LDA predicts that ReS2Se2Sn in P3m1 has a magnetization M of 0.13 μ_B/atom. rev-vdW-DF2 predicts that MoSe6Te2W3 in P-6m2 has an E_form of -0.44 eV atom⁻¹. LDA gives CoPd in P-6m2 (remark: doubtful: it includes the strain energy of another functional's geometry) an E_form of 0.14 eV atom⁻¹. SCC-DFTB (tight binding) predicts that hcp metallic silver in P6_3/mmc has a lowest zone-center optical phonon frequency (negative if imaginary) of 39.52 cm⁻¹.